Calculations on BaPb₂As₂O₈ (space group R3̄m, no. 166) with DFT-HSE06 yield a calculated band gap of 4.74 eV. With an optimally tuned hybrid with spin-orbit coupling, we obtain for ScTlOF₂ (space group P4/mmm, no. 123) a calculated band gap of 3.48 eV.